Calculated properties

Formula	System	Theory	Remark	Relative energy with respect to the ferroelectric Pca2_1 film [meV per formula unit]
polar orthorhombic (Pca21) ZrO2 with Ca on 3.12% of the cation sites and compensating vacancies on 1.56% of the O sites	epitaxially strained to the (111) plane of the polar phase at 0% biaxial strain, in its own lowest-energy orientation, single Zr31CaO63 SQS	LDA	not checked against measurements	0.0
HfO2 with the monoclinic P21/c structure and 6.25% cationic substitution by Si	epitaxially strained to the (001) plane of the polar phase at -2% biaxial strain, in its own lowest-energy orientation, single Hf30Si2O64 SQS	GGA-PBEsol	not checked against measurements	-50.8